Computed values

* trigonal ScGeIO6 (P312): HISS calculated electronic band gap 3.55 eV
* GeF3 (Fm-3m): WC calculated electronic band gap 3.30 eV
* orthorhombic VNb2 (Cmmm): r²SCAN calculated electronic band gap 0.00 eV
* tetragonal ordered Mg0.5Hg0.5SnP2 (I-4), uniaxial strain ∥ [001]: -1.6%: HSE06 calculated electronic band gap 1.29 eV
* InAl2PAs2 (P3m1): PBEsol calculated electronic band gap 0.86 eV
* orthorhombic PbSi5C6 (Pmm2): EV93 calculated electronic band gap 0.92 eV
* LuScIn4S8 (C2/m): HISS calculated electronic band gap 0.00 eV
* tetragonal LaAgF4 (P4/mmm): HSE06 calculated electronic band gap 4.87 eV
* tetragonal PdGa2 (I4/mcm): r2SCAN+SOC calculated electronic band gap 0.00 eV
* tetragonal AlYSn2 (I4/mmm), fixed MgYSn2 cell: HSE06 calculated electronic band gap 0.00 eV
* monoclinic YAgSn2S4 (P2/m): TASK calculated electronic band gap 1.34 eV
* Mg3NP (Pm-3m): DD-r2SCANH calculated electronic band gap 2.75 eV
* tetragonal NaAgAl2S4 (I-4): HSE06 calculated electronic band gap 3.57 eV
* trigonal Cd6SSeTe4 (P3m1): HSE06 calculated electronic band gap 0.00 eV
* La2InSi (Amm2): BEEF-vdW calculated electronic band gap 0.00 eV
* tetragonal PdIrGe (P4/nmm): HSE12s+SOC calculated electronic band gap 0.00 eV